DFT results

- non-crystalline InGaZnO4, O atom (neighbours Ga at 1.87 Å (which has 4 O), Ga at 1.92 Å (4 O), In at 2.11 Å (5 O); 2.56 Å from the defect) at an O vacancy (charge +2; the missing O was bonded to 2 In and 2 Ga; nearest metals Ga at 2.2 Å, In at 2.3 Å, Ga at 2.3 Å, In at 2.7 Å and Zn at 3.0 Å): HSE06 on r²SCAN geometries (remark: such values missed their lab check; a learned potential made the glass; includes a lasting rearrangement of the glass) ¹⁷O C_Q 6.79 MHz, EFG tensor asymmetry 0.33